Computed values

[r2SCAN] Nb3MoGa (Imma): width of hyperbolic range = 0.00 eV, mean interband ε2 from 800 to 2500 nm = 57
[r2SCAN+rVV10] C12H10N2S2Sn (P-1): elastic constant (C11) = 23.6 GPa, elastic constant (C12) = 8.1 GPa, elastic constant (C13) = 6.3 GPa, elastic constant (C22) = 27.6 GPa, elastic constant (C23) = 7.0 GPa, elastic constant (C33) = 16.0 GPa
[r2SCAN+rVV10] BiOF (Pnma): mean Bader basin volume (Bi) = 17.2 Å³, mean Bader basin volume (O) = 12.4 Å³, mean Bader basin volume (F) = 13.1 Å³
[r2SCAN] V2Zr2C3 (C2/m): field gradient Vzz (Zr) = -7.06 ×10²¹ V/m², field gradient's asymmetry (Zr) = 0.94, quadrupole coupling size (Zr) = 30.0 MHz, highest NQR line (Zr) = 8.02 MHz, field gradient Vzz (V) = -4.84 ×10²¹ V/m², field gradient's asymmetry (V) = 0.42
[r2SCAN] InCu2Ca (Pmma): states at the Fermi level = 0.39 per eV per atom
[r2SCAN] VTiCrS4 (Cm): energy above hull = 32 meV/atom, cohesive energy = 4.85 eV/atom, density = 3.88 g/cm³
[r2SCAN] Ti3N (P6322): calculated band gap = 0.00 eV
[r2SCAN] Al5Ni2NbTi2 (P4/mbm): elastic constant (C11) = 230 GPa, elastic constant (C12) = 107 GPa, elastic constant (C13) = 94.5 GPa, elastic constant (C33) = 265 GPa, elastic constant (C44) = 113 GPa, elastic constant (C66) = 64.1 GPa
[r2SCAN + SOC] Mn3Si (Fm-3m): spin magnetisation = 0.26 T
[r2SCAN+U] CeBa2KF8 (I-4m2): electron density of states mass = 41 m_e, effective density of conduction states at 300 K = 6.7e+21 per cm³, distance to the next conduction band of its spin = 0.00 eV, distance to the conduction bottom of the other spin = 0.84 eV, hole density of states mass = 25 m_e, effective density of valence states at 300 K = 3.1e+21 per cm³
[r2SCAN] CuIr2B (Cmcm): elastic constant (C44) = 121 GPa, elastic constant (C55) = 102 GPa, elastic constant (C66) = 122 GPa
[r2SCAN+rVV10] UO2(C2O4)·3H2O (P21/c): energy above hull = 54 meV/atom, cohesive energy = 4.96 eV/atom, density = 3.27 g/cm³, formation energy with spin-orbit coupling = -1.573 eV/atom
[r2SCAN] Pd2Pt3Ga2 (C2/m): mean Bader charge (Pd) = -0.14 e, mean Bader charge (Pt) = -0.46 e, mean Bader charge (Ga) = 0.83 e
[r2SCAN] Nb4Ag2O11 (Cc): mean Bader charge (Ag) = 0.75 e, mean Bader charge (Nb) = 2.90 e, mean Bader charge (O) = -1.19 e
[r2SCAN] AlInBa2O5 (Imma): shear modulus = 60.0 GPa, Young's modulus = 153 GPa, Poisson ratio = 0.28, density = 5.98 g/cm³, hydrostatic bulk modulus = 112 GPa, universal anisotropy index = 0.19
[r2SCAN] NpPd3 (Pm-3m), 237Np Mössbauer spectrum: isomer shift against NpAl2 (Np) = -24 mm/s, quadrupole coupling (Np) = 0.00 mm/s
[r2SCAN] Al9Ag2Ca3 (Immm): interband ε2 (3 eV) = 17, interband ε2 (5 eV) = 4.2
[r2SCAN] L10 PtV: sizes of spin moments (with spin-orbit coupling, V) = 1.07 μB
[HSE06] C10H10ClFN2OS (P-1): calculated band gap = 3.68 eV
[r2SCAN] Zr6BBi2 (P-62m): bulk modulus = 114 GPa
[r2SCAN] Pt6BaB2 (P6/mmm): absorption of a small sphere in water (400 to 700 nm) = 17 μm²/μm³, absorption of a small sphere in water (700 to 1350 nm) = 6.9 μm²/μm³
[r2SCAN] WTi2MgPb4O12 (I4/mmm): nearest neighbours (Ti–O) = 1.81 Å, nearest neighbours (W–O) = 1.90 Å, nearest neighbours (Mg–O) = 2.05 Å, nearest neighbours (Pb–O) = 2.78 Å
[r2SCAN + SOC] Bi2Ba6AsP (P21/c): valence spin splitting = 0.00 meV, valence spin splitting coefficient α = 0.00 eV Å, conduction spin splitting = 0.00 meV, conduction spin splitting coefficient α = 0.00 eV Å
[r2SCAN] NbNiB2 (Pnma): mean interband ε2 from 800 to 2500 nm = 30